Crystal	Symmetry	Case	Theory	Remark	Surface formation energy [J/m²]	observed
trigonal InAl2AsSb2	P3m1	(11-20) surface, film 6.6 angstroms in thickness	LDA	doubtful: it includes the strain energy of another functional's geometry	0.67	-
orthorhombic ZrTiO4	Pmn2_1	(100) surface, film 5.8 angstroms in thickness	SevenNet-l3i5 (machine-learned potential)	-	0.29	-
rhombohedral Fe2O3	R-3c	(0001) surface, film 8.9 angstroms in thickness	PBE	doubtful	1.14	Fe2O3 (haematite, R-3c): mean surface energy = 1.357 J/m² (surface free energy in vacuo)
B19 TiPt	-	(100) surface, film 11.4 angstroms in thickness	PBEsol	-	2.07	-
tetragonal ZrGeO4	I4_1/a	(001) surface, film 10.5 angstroms in thickness	r2SCAN	doubtful: it includes the strain energy of another functional's geometry	1.13	-
orthorhombic Co2CSe	Pmn2_1	(100) surface, film 8.3 angstroms in thickness	SCAN	doubtful: it includes the strain energy of another functional's geometry	0.51	-
ZrTiSi2	Pmc21	(010) surface, 5.1 Å film	PBEsol	-	2.50	-
alpha-cristobalite SiO2	-	(001) surface, film 7.0 angstroms in thickness	PBE+D3	doubtful: it includes the strain energy of another functional's geometry	1.95	SiO2 (phase not stated): mean surface energy = 0.307 J/m² (silica)
tetragonal PdAu2	I4/mmm	(001) surface, film 17.8 angstroms in thickness	PBE	-	0.92	-
body-centered cubic Mo	-	(110) surface, film 20.1 angstroms in thickness	PBE	-	2.93	Mo (Im-3m): mean surface energy = 1.96 J/m² (at melting point)
anatase-type ZrO2	-	(001) surface, film 13.3 angstroms in thickness	rigid-ion Morse (force field)	-	1.69	ZrO2 (monoclinic, P21/c): mean surface energy = 2.9 J/m² (surface enthalpy, hydrated surface, averaged over facets, calorimetry on nanoparticles)
B-Ta2O5	-	(001) surface, film 5.4 angstroms in thickness	optB86b-vdW	doubtful: it includes the strain energy of another functional's geometry	1.84	-
tetragonal Ti2NbN3	I4/mmm	(001) surface, film 19.4 angstroms in thickness	PBE	-	1.28	-
IrNiGe2	P21/m	(010) surface, 7.2 Å film	PET-OMat-S (machine-learned potential)	-	1.41	-
bcc Ta	-	(110) surface, film 4.6 angstroms in thickness	LDA	doubtful: it includes the strain energy of another functional's geometry	2.78	Ta (Im-3m): mean surface energy = 2.5 J/m² (at the melting point)
L11 NiCu	-	(11-20) surface, film 3.7 angstroms in thickness	MACE-MPA-0 (machine-learned potential)	-	1.97	-
orthorhombic SrCaSi	Pnma	(001) surface, film 13.5 angstroms in thickness	PBEsol	-	0.71	-
rhombohedral Cd2PI	R3m	(11-20) surface, film 6.5 angstroms in thickness	CHGNet 0.3.0 (machine-learned potential)	-	0.18	-
orthorhombic CoB	Pnma	(001) surface, film 5.9 angstroms in thickness	PBE	-	3.04	-
WC-type ZrTe	-	(11-20) surface, film 7.6 angstroms in thickness	PBEsol	doubtful: it includes the strain energy of another functional's geometry	1.21	-
A-type Y2O3	-	(0001) surface, film 11.6 angstroms in thickness	LDA	doubtful: it includes the strain energy of another functional's geometry	1.12	Y2O3 (cubic, Ia-3): mean surface energy = 1.66 J/m² (surface enthalpy)
orthorhombic Cd3Se2S	Imm2	(100) surface, film 8.6 angstroms in thickness	PBE	-	0.28	-
tetragonal GaAlN2	P-4m2	(100) surface, film 4.7 angstroms in thickness	PBEsol	-	2.26	-
Cu	Fm-3m	(110) surface, 6.3 Å film	CHGNet 0.3.0 (machine-learned potential)	-	1.14	Cu (Fm-3m): mean surface energy = 1.72 J/m² (at melting point)
ZnSnSb2	R3m	(11-20) surface, 4.4 Å film	PBEsol	-	0.44	-
orthorhombic SnGeSSe	Pmc2_1	(110) surface, film 8.8 angstroms in thickness	PET-OMat-S (machine-learned potential)	-	0.20	-
zinc-blende GaN	F-43m	(110) surface, film 8.0 angstroms in thickness	PW91	doubtful: it includes the strain energy of another functional's geometry	1.85	-
trigonal MgCuZnO3	P3m1	(11-20) surface, film 6.4 angstroms in thickness	PBEsol	-	1.03	-
Zn2NCl	Pna21	(010) surface, 7.3 Å film	MACE-MPA-0+D3(BJ) (machine-learned potential)	-	0.90	-
InGaAlSb3	Imm2	(100) surface, 8.9 Å film	PBE+D3	doubtful: it includes the strain energy of another functional's geometry	0.62	-
monoclinic Ge2STe	Cm	(010) surface, film 11.9 angstroms in thickness	TPSS	doubtful: it includes the strain energy of another functional's geometry	0.18	-
tetragonal TiNbRu2	P4/mmm	(110) surface, film 6.5 angstroms in thickness	r2SCAN	-	2.46	-